{"compound": "Σ19(116) grain boundary in Rh with H at interstitial site 1, S at interstitial site 3, substitutional H at the loose site and substitutional P at the tight site", "method": "r²SCAN (our DFT code, on a learned potential's structure, mesh ang: 32)", "E_seg per defect [eV]": -0.657, "grain boundary energy [J m-2]": 0.538}
{"compound": "a Σ5(210) grain boundary in Cu with S in hole 1", "method": "LDA (Quantum ESPRESSO, on a learned potential's structure, mesh ang: 48)", "E_seg per defect [eV]": -1.11}
{"compound": "Σ17(223) Cu grain boundary co-doped with C (interstitial, site 1) and S (substitutional, tight site)", "method": "PET-MAD (a learned potential)", "E_seg per defect [eV]": 0.195, "grain boundary energy [J m-2]": 0.95, "excess volume per unit grain boundary area [angstrom]": 1.06}
{"compound": "a Σ27(115) grain boundary in Cu with C in hole 1, in a 2-fold cell", "method": "r2SCAN", "E_seg per defect [eV]": -0.967, "grain boundary energy [J m-2]": 0.338, "excess volume per unit grain boundary area [angstrom]": 0.292, "specific resistance AR [fΩ m²]": 0.3921}
{"compound": "(11-22) Ru GB with C solute in interstitial void 1", "method": "PET-MAD (a learned potential, grain ang: 18, relaxed ang: 13)", "E_seg per defect [eV]": -1.00, "excess volume per unit grain boundary area [angstrom]": 0.279}
{"compound": "Σ9(114) grain boundary in Mo with C at interstitial site 1", "method": "r2SCAN", "E_seg per defect [eV]": -2.64, "grain boundary energy [J m-2]": 0.107, "excess volume per unit grain boundary area [angstrom]": 0.436}
{"compound": "Σ3 twist (110) grain boundary in Mo with its roomy atom taken out and S for its tight atom", "method": "PET-MAD (a learned potential)", "E_seg per defect [eV]": -1.03, "excess volume per unit grain boundary area [angstrom]": 0.968}
{"compound": "(10-14) grain boundary in ruthenium with sulfur occupying interstice 1 and replacing the host atom at the spacious site", "method": "PET-MAD (a learned potential)", "E_seg per defect [eV]": -1.09, "grain boundary energy [J m-2]": 0.293, "excess volume per unit grain boundary area [angstrom]": 0.977}